Simulation summary

We ran SevenNet-0 (machine-learned potential) on Au4 Ba3 Cd4 (Immm, #71) and found that its elastic Debye temperature is 124.0 K.